one-shot HSE06 on r2SCAN+rVV10 orbitals and geometries run on slab model of the tetragonal Hf0.5Zr0.5O2 (101) surface (P42/nmc, free-standing, 5 cation layers), indexing basis (a, b, c) = (3.6, 3.6, 5.2) Å, interleaved Hf and Zr planes, ε_∥ = -3% (biaxial), both faces bare (remark: not checked against measurements; the k-mesh can miss a band edge) finished: ionisation energy of the positively polarised face = 7.65 eV, ionization potential (IP) of the negative polar face = 8.21 eV, electron affinity (EA) on the face with positive polarisation charge = 2.19 eV, electron affinity (negative polarization face) = 2.75 eV, calculated E_gap (counting any surface states) = 5.5 eV
one-shot HSE06 on r2SCAN+rVV10 orbitals and geometries run on slab model of the tetragonal ZrO2 (001) surface (P42/nmc, free-standing, 6 cation layers), hkl for a 3.6 × 3.6 × 5.2 Å cell, ε_biax = -1.5%, bare (remark: this method missed its lab check; the k-mesh can miss a band edge) finished: bulk-referenced ionization potential (average of the two surfaces) = 8.86 eV